hexagonal baria [P6<sub>3</sub>/mmc, #194] by r²SCAN+rVV10 => shear modulus of elasticity 13 GPa, tensile modulus 37 GPa [expt.: BaO (rock salt, Fm-3m): shear modulus = 35.37 GPa (298 K, adiabatic, Hill average of single-crystal constants, ultrasonic pulse)]